Task: estimate the HSE06-D3(BJ)//r²SCAN+rVV10 result for (1-ethyl-1,4-cyclohexadiene)(ethylbenzene)ruthenium adsorbed on a full inhibitor layer of trimethoxy(propyl)silane (bound by Si(nPr)(OMe)3 + H* → SiC5H13O2* + CH4O; 2.8 per nm²), less one molecule per cell, on amorphous SiO2 with 4.1 OH per nm² (1.45 nm² cell) (remark: not checked against measurements; one patch of a glass that a learned potential made; the slab has a lower form).
Answer: non-dissociative adsorption energy (negative if bound) -1.02 eV

Task: estimate the r²SCAN+rVV10 result for tricarbonyl(trimethylenemethane)ruthenium adsorbed on a full inhibitor layer of trimethoxy(propyl)silane (bound by Si(nPr)(OMe)3 → SiC6H15O3* + ½ H2; 1.9 per nm²), less one molecule per cell, on bare Ru(0001) slab (supercell area of 1.57 nm²) (remark: not checked against measurements).
Answer: non-dissociative adsorption energy (negative if bound) -1.09 eV